Computed values

## LaIrSi3 in #107, -1.5% biaxial strain in the (110) plane
DFT (PBEsol) results
minimum optical phonon frequency ω_min at the Γ point (imaginary modes negative): 114.0 cm⁻¹

## ordered In0.25Ga0.75N in #115, +2.4% biaxial strain in the (001) plane, other dimensions held
DFT (PBEsol) results
minimum optical phonon frequency ω_min at the Γ point (imaginary modes negative): 109.5 cm⁻¹

## WCrO6 in P4mm
PET-OMAD-S (machine-learned potential) results
minimum optical phonon frequency ω_min at the Γ point (imaginary modes negative): -149.9 cm⁻¹

## CuAu-ordered GaSb0.5As0.5 in #115, -1.6% biaxial strain in the (100) plane
optB88-vdW results
minimum optical phonon frequency ω_min at the Γ point (imaginary modes negative): 59.28 cm⁻¹

## TiSi in #65, -1.5% biaxial strain in the (001) plane
PET-OMAD-S (machine-learned potential) results
minimum optical phonon frequency ω_min at the Γ point (imaginary modes negative): 194.0 cm⁻¹

## GaAl2AsSb2 in #44, at 4.5 GPa
r2SCAN meta-GGA results
minimum optical phonon frequency ω_min at the Γ point (imaginary modes negative): 62.83 cm⁻¹

## Zr3S2Se4 in #12, on the lattice of Sn3S2Se4
PBE+D3(BJ) results
minimum optical phonon frequency ω_min at the Γ point (imaginary modes negative): 60.65 cm⁻¹

## CaPbTi2O6 in #99, at 5 GPa
DFT (PBE) results
minimum optical phonon frequency ω_min at the Γ point (imaginary modes negative): 57.04 cm⁻¹
average electronic part of the relative permittivity: 6.527
static refractive index n(0) averaged over directions: 2.555
refractive index difference n_e − n_o: -0.148

## CdCu5 in #191
DFT (PBEsol) results
minimum optical phonon frequency ω_min at the Γ point (imaginary modes negative): -49.20 cm⁻¹

## CrS2, sheet
DFT (PBEsol) results
minimum optical phonon frequency ω_min at the Γ point (imaginary modes negative): 270.1 cm⁻¹

## ordered In0.5Ga0.5N in #156, +1.5% biaxial strain in the (10-10) plane
PET-MAD-S 1.6 (machine-learned potential) results
minimum optical phonon frequency ω_min at the Γ point (imaginary modes negative): 110.6 cm⁻¹

## 3C-SiC in F-43m, +3% biaxial strain in the (001) plane
Tersoff (force field) results
minimum optical phonon frequency ω_min at the Γ point (imaginary modes negative): 911.3 cm⁻¹